Simulation summary

Crystal & Symmetry & Functional & Energy above hull [meV/atom] & Cohesive energy [eV/atom] & Density [g/cm³] & Formation energy with spin-orbit coupling [eV/atom] \\
\hline
Ca2YTaO6 & I4/m & DFT (r2SCAN) & 89 & 6.71 & 5.53 & -3.385 \\